Simulation summary

Within r2SCAN, SrGa2GeN4 (P3121) is found to have a magnetization M of 0.00 μ_B/atom. Within r2SCAN, B₆K₂OSi₂ (R3̄m) is found to have a magnetization M of 0.00 μ_B/atom. AlNTi (P4/nmm) was studied in r2SCAN, where its magnetization M equals 0.00 μ_B/atom. Within r2SCAN+U, AlCrO₄Zn (Imma) is found to have a magnetization M of 0.00 μ_B/atom. Within r2SCAN+rVV10, H₇LuMgTi (C2/m) (remark: the magnetic order is undecided) is found to have a magnetization M of 0.03 μ_B/atom. Within r2SCAN, BiCaNa (P4/nmm) is found to have a magnetization M of 0.00 μ_B/atom. Within r2SCAN, Cs5Ca10Br2Cl2F21 (Cmcm) is found to have a magnetization M of 0.00 μ_B/atom. Within r2SCAN, Au₂O₃Zn₂ (P2₁/c) is found to have a magnetization M of 0.00 μ_B/atom.